Calculated properties

When a neutral Pt vacancy (next to 4 Co, 4 Ni and 4 Pt) in CoPt2Ni2 (space group I4mm) (25-atom cell) is calculated with DFT-r2SCAN, the density of states within about 0.4 eV of the Fermi energy is 0.993 states/eV per atom, the DOS spin polarization near E_F is -63.44 %, the total magnetic moment per cell is 21.36 Bohr magnetons and the highest spin moment of any atom is 2.164 Bohr magnetons.
We ran HSE03 on As_Sn in Pd6SnBi2 (space group No. 8) (1/4 substitution) and found that its density of states within about 0.4 eV of the Fermi energy is 0.287 states/eV per atom.
We ran HSE03 on GeSi3C (space group No. 8) and found that its density of states within about 0.4 eV of the Fermi energy is 0.062 states/eV per atom.
When In_Nb in NbO (niobium monoxide) (space group No. 221) (1/12 substitution) is calculated with DFT-HSE06, the density of states within about 0.4 eV of the Fermi energy is 0.226 states/eV per atom.
When TaMoCuAl8 (space group No. 8) is calculated with DFT (LDA), the density of states within about 0.4 eV of the Fermi energy is 0.259 states/eV per atom.
When Au3SnBi3 (space group R-3) is calculated with HSE12s, the density of states within about 0.4 eV of the Fermi energy is 0.409 states/eV per atom.
When Co5Pd2Ni (space group R3m) is calculated with MS-B86bl, the density of states within about 0.4 eV of the Fermi energy is 0.951 states/eV per atom, the DOS spin polarization near E_F is -65.55 % and the highest spin moment of any atom is 1.903 Bohr magnetons.
When Bi substituting for Sb (site 3 of 4) in La4Ni3Sb8 (space group P-4m2) (12.5% Bi) is calculated with DFT-HSE06, the density of states within about 0.4 eV of the Fermi energy is 0.401 states/eV per atom.
When SrIrBN (space group P4/nmm) is calculated with HISS, the density of states within about 0.4 eV of the Fermi energy is 0.264 states/eV per atom.
When a neutral Co-on-Al antisite (next to 6 Al, 4 Cu and 1 Rh) in RhCoCu2Al6 (space group P3m1) (30-atom cell) is calculated with WC, the density of states within about 0.4 eV of the Fermi energy is 0.473 states/eV per atom, the DOS spin polarization near E_F is -12.59 %, the total magnetic moment per cell is 1.681 Bohr magnetons and the highest spin moment of any atom is 1.376 Bohr magnetons.
When Mo substituting for V in corundum-type V2O3 (space group R-3c) (1 in 16) is calculated with r2SCAN+rVV10 (remark: doubtful), the density of states within about 0.4 eV of the Fermi energy is 0.441 states/eV per atom, the DOS spin polarization near E_F is 96.47 %, the total magnetic moment per cell is 27 Bohr magnetons and the highest spin moment of any atom is 1.660 Bohr magnetons.
We ran DFT-PBEsol on a neutral P vacancy in Pt4InP (space group P4/mmm) (24-atom cell) and found that its density of states within about 0.4 eV of the Fermi energy is 0.448 states/eV per atom.
We ran HSEsol on Sc_Y (site 2 of 2) in Y3GeTe2 (space group No. 12) (1/18 substitution) and found that its density of states within about 0.4 eV of the Fermi energy is 0.290 states/eV per atom.
We ran DFT-HSE06 on neutral V_Sc in BaSc2Pt2 (space group No. 139) (25 atoms per supercell) and found that its density of states within about 0.4 eV of the Fermi energy is 0.488 states/eV per atom.
We ran HISS+SOC on In substituting for Si (site 2 of 3) in BaSi6 (space group Cmcm) (1 in 36) and found that its density of states within about 0.4 eV of the Fermi energy is 0.222 states/eV per atom.
We ran DFT-r2SCAN on TiIr2Co3Al2 (space group P-4m2) and found that its density of states within about 0.4 eV of the Fermi energy is 0.430 states/eV per atom, its DOS spin polarization near E_F is -11.95 % and its highest spin moment of any atom is 2.043 Bohr magnetons.
When B_C in HfTaCN (space group No. 156) (1/9 substitution) is calculated with mTASK, the density of states within about 0.4 eV of the Fermi energy is 0.144 states/eV per atom.
We ran DFT-r2SCAN on W_Ti (next to 2 Au, 6 Ga and 4 Ti) in Ti6AuGa5 (space group No. 71) (1/18 substitution) and found that its density of states within about 0.4 eV of the Fermi energy is 0.710 states/eV per atom.
We ran OFR2 on Sr6PdZn (space group No. 163) and found that its density of states within about 0.4 eV of the Fermi energy is 0.947 states/eV per atom.
We ran DFT-HSE06 on Ti2Nb2MoNi (space group No. 99) and found that its density of states within about 0.4 eV of the Fermi energy is 0.776 states/eV per atom and its mixing energy relative to Ti4MoNi and Nb4MoNi in the P4/mmm structure is -30.49 meV/atom.
We ran r2SCAN+D3(BJ)-ATM on YCu3Ga2 (space group No. 194) and found that its density of states within about 0.4 eV of the Fermi energy is 0.401 states/eV per atom.
When ordered CaIrGa0.5Al0.5 (space group No. 15) is calculated with DFT-r2SCAN, the density of states within about 0.4 eV of the Fermi energy is 0.384 states/eV per atom.
We ran DFT-PBEsol on neutral V_Sr in Sr2Pt3AgSn4 (space group No. 115) (30 atoms per supercell) and found that its density of states within about 0.4 eV of the Fermi energy is 0.478 states/eV per atom.
When neutral V_Hf (site 3 of 4) in ordered HfS0.75Se0.75Te0.5 (space group No. 156) (36 atoms per supercell) is calculated with HSE12, the density of states within about 0.4 eV of the Fermi energy is 0.064 states/eV per atom.
When In_Ge in a sheet of SnGeTe3 (1/6 substitution) is calculated with r2SCAN+SOC (remark: doubtful: the average over energy may be far from the value at the Fermi level itself, and can even change the other way), the density of states within about 0.4 eV of the Fermi energy is 0.379 states/eV per atom.
When neutral As_i in Pb2AsI (space group No. 160) (28 atoms per supercell) is calculated with DFT-r2SCAN, the density of states within about 0.4 eV of the Fermi energy is 0.124 states/eV per atom.
When O_N in W2NCl8 (space group No. 2) (1/4 substitution) is calculated with DFT (LDA), the density of states within about 0.4 eV of the Fermi energy is 0.650 states/eV per atom.
When SnGe5Si8 (space group R3m) is calculated with DFT (LDA), the density of states within about 0.4 eV of the Fermi energy is 0.095 states/eV per atom.
We ran HSE12 on Fe3Co2Ni7 (space group No. 6) (remark: doubtful: the cells may be in different spin or electronic states, so their differences needn't come from the stated change) and found that its density of states within about 0.4 eV of the Fermi energy is 0.165 states/eV per atom, its DOS spin polarization near E_F is 5.14 % and its highest spin moment of any atom is 3.459 Bohr magnetons.
We ran DFT-HSE06 on A15 Mo3Ir and found that its density of states within about 0.4 eV of the Fermi energy is 0.921 states/eV per atom.
We ran DFT-PBEsol on A15 Nb3Ge (space group Pm-3n) and found that its density of states within about 0.4 eV of the Fermi energy is 1.106 states/eV per atom.
We ran DFT-PBEsol on Mn_V in NbVP (space group No. 157) (1/9 substitution) and found that its density of states within about 0.4 eV of the Fermi energy is 0.594 states/eV per atom.